First-principles data

formula & space group & case & functional & K$_{0}$ [GPa] \\
\hline
Se$_{2}$Si & I-42d & - & r2SCAN+rVV10 & 28 \\
Cu$_{5}$Rb$_{3}$Se$_{5}$ & Imm2 & - & r2SCAN+rVV10 & 28 \\
Ga3VO7 & R3m & - & DFT-r2SCAN & 153 \\
Nd7Mn9O28 & Pm & - & r2SCAN+U & 187 \\
Si$_{8}$SrTh$_{3}$ & P6/mmm & - & DFT-r2SCAN & 96 \\
K$_{2}$S$_{2}$Te & Cmc2$_{1}$ & - & r2SCAN+rVV10 & 22 \\
NiO$_{6}$V$_{2}$ & C2/m & - & DFT-r2SCAN & 57 \\
AuGe$_{3}$Sr$_{2}$ & P6/mmm & - & DFT-r2SCAN & 58 \\
CaSnTe$_{2}$ & R-3m & - & DFT-r2SCAN & 41 \\
AlB$_{4}$Dy & Cmmm & - & DFT-r2SCAN & 186 \\
Hf2Al3 & Fdd2 & - & DFT-r2SCAN & 122 \\
MnO$_{5}$SrV & Pbam & - & DFT-r2SCAN & 122 \\
CoTiTa2O8 & Immm & - & r2SCAN+U & 212 \\
Mg3Zr8N11 & R-3m & - & DFT-r2SCAN & 218 \\
Au2SiTe3 & Cmc21 & - & r2SCAN+rVV10 & 59 \\
As$_{2}$PtSr$_{4}$ & I-42d & - & DFT-r2SCAN & 40 \\
Po$_{2}$Te$_{3}$ & C2/m & - & r2SCAN+rVV10 & 48 \\
BiInS$_{4}$Tl$_{2}$ & R-3m & - & DFT-r2SCAN & 49 \\
CNZr$_{2}$ & P6$_{3}$/mmc & - & DFT-r2SCAN & 235 \\
Cd$_{4}$SeTe$_{3}$ & P-43m & - & r2SCAN+rVV10 & 45 \\
KS$_{3}$U & Cmcm & - & DFT-r2SCAN & 36 \\
STe$_{7}$ & P3$_{2}$21 & - & r2SCAN+rVV10 & 21 \\
Hf$_{3}$O$_{16}$TiZr$_{4}$ & I-4m2 & - & DFT-r2SCAN & 231 \\
Mo$_{3}$P$_{2}$Te$_{2}$ & R3m & - & r2SCAN+D4 & 65 \\
AgCrP$_{2}$S$_{6}$ & P-31c & - & DFT-r2SCAN & 24 \\
Al$_{3}$BaO$_{6}$Tl & P-43m & - & DFT-r2SCAN & 31 \\
HfRuTa$_{4}$ & P4mm & - & DFT-r2SCAN & 202 \\
INZn$_{2}$ & Pbca & - & r2SCAN+rVV10 & 66 \\
Cl$_{4}$ORu & I4 & - & r2SCAN+rVV10 & 13 \\
Ag$_{4}$Br$_{8}$Li$_{2}$Pb & C2/m & - & r2SCAN+rVV10 & 34 \\
CdLi$_{2}$S$_{4}$Sn & Pmn2$_{1}$ & no spin & r2SCAN+rVV10 & 42 \\
Li2Cu6Ti3GeO12 & P-1 & - & r2SCAN+U & 128 \\